First-principles data

As4CdGa4S in Cm, No. 8 / r2SCANh / E_f -0.53 eV per atom
layered perovskite O4RuSr2 / r2SCAN / E_f -2.36 eV per atom